Computed values

At the r2SCAN+rVV10 level, Au₃In₄Sb₂ (space group P3m1) (remark: doubtful) shows a density of states within about 0.4 eV of the Fermi level of 0.319 states/eV per atom.
According to GGA-PBEsol, SrHf₃As₄ (space group P6₃/mmc) has a density of states within about 0.4 eV of the Fermi level of 0.350 states/eV per atom.